Q: What does rev-vdW-DF2 give for gaseous CuC8H17N2 in the saturated vapor over solid Cu2(iPr-amd)2 (molecular crystal, space group C2/c, 4 formula units per primitive cell) (remark: this method missed its lab check on differences between like compounds; melting and decomposition are ignored; this method overstates metal-organics' vapor pressures, on average over tenfold; a very soft mode may overstate the entropy and pressure; this functional's sublimation energies depend on the pseudopotentials)?
A: The vapour-phase mole fraction at the temperature where the vapour pressure reaches 1 Torr is 2.3e-16.

Task: estimate the r²SCAN+rVV10//rev-vdW-DF2 result for gaseous V2F10 in the saturated vapor over solid VF5 (chain structure, space group Pnma, 8 formula units per primitive cell) (remark: the same calculation in rev-vdW-DF2 missed its lab check on differences between like compounds; melting and decomposition are ignored).
Answer: vapour-phase mole fraction at the temperature where the vapour pressure reaches 1 Torr 0.0027

Task: estimate the rev-vdW-DF2 result for gaseous AgC10H17N2 in the saturated vapor over solid Ag4(C10H17N2)4 (C10H17N2 has SMILES CC1(C)CC2CC(C)(C)[N-]C2=N1) (molecular crystal, space group Fddd, 2 formula units per primitive cell, an ordered model of a disordered crystal) (remark: this method missed its lab check on differences between like compounds; melting and decomposition are ignored; this method overstates metal-organics' vapor pressures, on average over tenfold; this functional's sublimation energies depend on the pseudopotentials).
Answer: vapour-phase mole fraction at the temperature where the vapour pressure reaches 1 Torr 6.8e-11

Q: What does r²SCAN+rVV10//rev-vdW-DF2 give for gaseous Mn2(C4H14NSi2)4 in the saturated vapor over solid Mn2(C4H14NSi2)4 (C4H14NSi2 has SMILES C[SiH](C)[N-][SiH](C)C) (molecular crystal, space group P-1, 1 formula unit per primitive cell) (remark: the same calculation in rev-vdW-DF2 missed its lab check on differences between like compounds; melting and decomposition are ignored; the crystal's bond lengths may be wrong, to judge by measurements; a very soft mode may overstate the entropy and pressure)?
A: The vapour-phase mole fraction at the temperature where the vapour pressure reaches 1 Torr is 0.88.